orthorhombic ScAlPAs (Pmm2)
functional: DFT (PBEsol)
average volume per atom: 24.1 Å³ per atom

rhombohedral CaSnNCl (R3m)
functional: PET-MAD-S 1.6 (machine-learned potential)
elastic stiffness c44: 6.93 GPa
ν_H: 0.293
polycrystalline longitudinal elastic wave velocity v_l: 3.524 km s⁻¹
S-wave velocity of the polycrystalline material: 1.905 km s⁻¹
Debye temperature derived from elastic moduli: 227.5 K

monoclinic SbB₇N₈ (Cm), [010] axis strained uniaxially by -0.75%
functional: PBE+D3(BJ)
average volume per atom: 11.3 Å³ per atom

PbHgSe2 (P-6m2), at 2 GPa
functional: optB88-vdW
average volume per atom: 32.8 Å³ per atom